Q: What does MS0 give for Zn6MgTe7 (space group #160) (remark: doubtful: it includes the strain energy of another functional's geometry)?
A: The E_f is -0.51 eV per atom.

Task: estimate the optB88-vdW result for alpha-N (space group Pa-3).
Answer: cell volume per atom 19.7 Å³ per atom

Q: What does DFT (r2SCAN) give for AlGa3Ta4 (space group #25) (ε = +1.5% along [001], all other strain components zero)?
A: The density of states within about 0.2 eV of the Fermi energy is 0.226 states/eV per atom, the energy relative to the unstrained structure is 3.372 meV/atom and the σ_uniaxial (tensile > 0) is 4.250 GPa.

Task: estimate the BLYP result for Cu2NiTaTi (space group #129) (-1.2% (110) biaxial strain).
Answer: density of states within about 0.2 eV of the Fermi energy 0.653 states/eV per atom, energy relative to the unstrained structure 3.793 meV/atom and average in-plane normal stress (+ tensile, − compressive) -3.634 GPa

Task: estimate the DFT (r2SCAN) result for Al3Cu3Ru (space group #160).
Answer: lattice parameter a 2.761 Å, length of lattice vector c 42.51 Å, calculated density 6.613 g/cm3 and average nearest-neighbor distance 2.562 Å

Task: estimate the evGW0@r2SCAN result for Sn2CaBaO6 (space group #123).
Answer: calculated band gap 3.53 eV

Q: What does DFT-PBEsol give for PtTbAs (space group #216)?
A: The density of states within about 0.2 eV of the Fermi energy is 2.568 states/eV per atom, the ⟨vF⟩ is 0.355 10⁵ m/s, the spin polarization P close to the Fermi level is -98.37 % and the largest atomic spin magnetic moment is 5.827 Bohr magnetons.

Task: estimate the vdW-DF2 result for Sc2AsPO6 (space group R3m) (remark: doubtful: it includes the strain energy of another functional's geometry).
Answer: E_f -2.55 eV per atom